DFT results

| Compound | Space group | Method | net magnetization [μB/atom] |
|---|---|---|---|
| tetragonal Rb₉Mn₂Te₄Cl₅ | I4/mmm | r2SCAN+rVV10 | 0.00 |
| rhombohedral Gd-Ag-Ga compound Gd₃AgGa₅ | R32 | r2SCAN meta-GGA | 2.46 |
| tetragonal K₃Zn₂F₇ (potassium zinc fluoride) | I4/mmm | GGA-PBE | 0.00 |
| Na3Mn2O5 | P-1 | r2SCAN+U | 0.00 |
| SiO2N | Imma | r2SCAN meta-GGA | 0.00 |
| Sn6As2Te3 | R-3m | rev-vdW-DF2 | 0.00 |
| orthorhombic Li-Ba-Sn compound Li₂BaSn | Pmmn | GGA-PBE | 0.00 |
| tetragonal Zr-Rh-Ir-Sn compound Zr₂RhIrSn₂ | P-4m2 | r2SCAN meta-GGA | 0.00 |
| monoclinic RbMoRe₂As₃ (rubidium molybdenum rhenium arsenide) | P2₁/m | r2SCAN+rVV10 | 0.00 |
| RbCdAs | P4/nmm | GGA-PBE | 0.00 |
| orthorhombic BaCaZnP₂ (barium calcium zinc phosphide) | Cmc2₁ | LAK | 0.00 |
| trigonal Gd₂OBr₂ | P-3m1 | r2SCAN+rVV10 | 0.00 |